Formula; Space group; Theory; Remark; Energy of mixing from HgPb2Cl4 and HgPb2I4 in the C2/m structure [meV/atom]
Cl1 Hg1 I3 Pb2; Cm; HISS; doubtful: the cell and its end members may not have kept one structure; 7.595
Cl3 Hg1 I1 Pb2; Cm; DFT (r2SCAN); doubtful: the cell and its end members may not have kept one structure; 3.100